{"formula": "KGaPo₂", "sg": "#140", "case": "(101) slab, t_film = 8.2 Å", "xc": "HISS", "ionization potential [eV]": 5.10}
{"formula": "Ir₃Ni", "sg": "#123", "case": "(110) slab, t_film = 3.8 Å", "xc": "r2SCAN", "electron work function [eV]": 5.58}
{"formula": "ScVSb", "case": "(001)-oriented film, film thickness ~13 Å, plane indexed on the ordered lattice", "xc": "PBEsol", "unit-cell parameter a [Å]": 3.774, "b-axis lattice constant [Å]": 7.135, "⟨dNN⟩ [Å]": 2.704, "thickness excluding van der Waals radii [Å]": 11.14}
{"formula": "HfCoSi", "sg": "Pnma", "case": "Al substituting for Co, 1 in 8", "xc": "vdW-DF-cx", "density of electronic states g(E) within roughly 0.4 eV on either side of the Fermi level [states/eV per atom]": 0.634}
{"formula": "Cs2SnCl3Br", "sg": "I4mm", "case": "In substituting for Sn, 1 in 5", "xc": "r2SCAN+D3(BJ)", "net μ_spin per cell [μB]": 0.999, "maximum atom-resolved spin moment [μB]": 0.322}
{"formula": "CaNi₄Si₂", "sg": "#140", "case": "(101) slab, t_film = 7.6 Å", "xc": "PET-OMat-S (machine-learned potential)", "E_surf [J/m2]": 1.53}
{"formula": "BaSc₂S₃", "sg": "#164", "xc": "LDA", "computed band gap [eV]": 0.00}
{"formula": "In₃GaAl₃N₇", "sg": "#160", "case": "C dopant on a N site (site 3 of 7), sublattice concentration 1/21", "xc": "SOGGA", "remark": "doubtful: the moment doesn't fit the electron count, so bands are partly filled on this k-mesh", "computed largest gap near EF [eV]": 0.696, "computed occupied-unoccupied gap [eV]": 0.000}
{"formula": "Y₂PdAg", "sg": "#225", "xc": "PBEsol", "formation energy [eV atom⁻¹]": -0.59}
{"formula": "Ni3Ti-type TiPd₃", "case": "Sr dopant on a Ti site (site 2 of 2), sublattice concentration 1/12", "xc": "PBEsol", "density of electronic states g(E) within roughly 0.4 eV on either side of the Fermi level [states/eV per atom]": 0.276}
{"formula": "ordered Ba₀.₂₅Ca₀.₇₅Se", "sg": "#123", "case": "(110) slab, t_film = 6.1 Å", "xc": "EV93", "CBM depth below vacuum [eV]": 1.64}
{"formula": "AgSn₄Sb₅", "sg": "#139", "xc": "LDA", "remark": "doubtful: it includes the strain energy of another functional's geometry", "formation energy [eV atom⁻¹]": 0.07}
{"formula": "Pd₇Au₅", "sg": "#12", "xc": "EAM (force field)", "remark": "without LO-TO splitting", "highest phonon wavenumber at q = 0 (without LO–TO splitting) [cm^-1]": 174}
{"formula": "In₃Ga₃Al₂N₈", "sg": "#6", "case": "neutral N monovacancy (site 2 of 8), vs. pure elements, 32 atoms/cell", "xc": "HSE06", "remark": "doubtful: it includes the strain energy of another functional's geometry", "formation energy E_f [eV]": 3.37}
{"formula": "BaRu2O8", "sg": "C2/m", "case": "(110) surface, 9.4 Å film", "xc": "r2SCAN", "E_surf [J/m2]": 0.08}
{"formula": "TiTaAl", "sg": "P63/mmc", "case": "(10-10) surface, 7.9 Å film", "xc": "r2SCAN", "computed band gap [eV]": 0.00}
{"formula": "TaAu₅", "sg": "#189", "case": "(10-10) slab, t_film = 4.3 Å", "xc": "optB88-vdW", "remark": "doubtful: it includes the strain energy of another functional's geometry", "E_surf [J/m2]": 1.59}
{"formula": "CuPd4O8", "sg": "R3m", "xc": "MACE-MPA-0 (machine-learned potential)", "formation energy [eV atom⁻¹]": -0.44}
{"formula": "SrPd2Ga", "sg": "R-3m", "case": "neutral Ga vacancy (site 1 of 2), 48-atom cell, from the pure elements", "xc": "PBEsol", "formation energy E_f [eV]": 2.27}
{"formula": "BaSr2Ga2Si2", "sg": "Immm", "xc": "HSE12s", "computed band gap [eV]": 0.00}
{"formula": "Tl₂ZnSiTe₄", "sg": "#121", "case": "neutral Zn monovacancy, vs. pure elements, 32 atoms/cell", "xc": "r2SCAN+SOC", "formation energy E_f [eV]": 2.32}
{"formula": "FeCoNi₈", "sg": "#83", "xc": "r2SCAN", "Poisson's ratio from the Hill-averaged bulk and shear moduli": 0.300, "aggregate compressional wave velocity VP [km/s]": 6.181, "polycrystalline transverse sound velocity [km/s]": 3.302, "θD^el [K]": 499.0}
{"formula": "Rh₂ZnIn₂", "sg": "#127", "case": "neutral Zn on the In site, 30-atom supercell", "xc": "rev-vdW-DF2", "density of electronic states g(E) within roughly 0.4 eV on either side of the Fermi level [states/eV per atom]": 0.401}
{"formula": "Fe₃Si", "sg": "#123", "case": "neutral Fe on the Si site, supercell of 32 atoms, under iron-rich conditions", "xc": "optPBE-vdW", "remark": "doubtful: it includes the strain energy of another functional's geometry", "formation energy E_f [eV]": 0.29}
{"formula": "Cu₃AsS₄", "sg": "#121", "xc": "r2SCAN", "density of electronic states g(E) within roughly 0.4 eV on either side of the Fermi level [states/eV per atom]": 0.181}
{"formula": "CoPtNi₂SiGe", "sg": "#44", "xc": "HSE06", "remark": "doubtful: it includes the strain energy of another functional's geometry", "formation energy [eV atom⁻¹]": -0.33}
{"formula": "SrCeI₄", "sg": "#15", "case": "(100) slab, t_film = 8.3 Å", "xc": "LDA", "remark": "doubtful: it includes the strain energy of another functional's geometry", "E_surf [J/m2]": 0.39}
{"formula": "InScN2", "sg": "Pmc21", "case": "(010) surface, 6.1 Å film", "xc": "PBEsol", "ionization potential [eV]": 5.32}
{"formula": "Ta₂WSe₄Te₂", "sg": "#156", "xc": "r2SCAN", "remark": "doubtful: the cell's symmetry or starting geometry may have kept it from a lower structure", "density of electronic states g(E) within roughly 0.4 eV on either side of the Fermi level [states/eV per atom]": 0.539}
{"formula": "SrCa₂Au", "sg": "#99", "case": "neutral Sr on the Ca site (next to 4 Au, 8 Ca and 1 Sr), 32-atom supercell", "xc": "PBEsol", "density of electronic states g(E) within roughly 0.4 eV on either side of the Fermi level [states/eV per atom]": 0.877}
{"formula": "Zr₂Ni₂GeSb", "sg": "#43", "case": "Hf dopant on a Zr site, sublattice concentration 1/8", "xc": "r2SCAN", "density of electronic states g(E) within roughly 0.4 eV on either side of the Fermi level [states/eV per atom]": 0.385}
{"formula": "V₅Sb₄", "sg": "#87", "xc": "PBEsol", "density of electronic states g(E) within roughly 0.4 eV on either side of the Fermi level [states/eV per atom]": 0.696}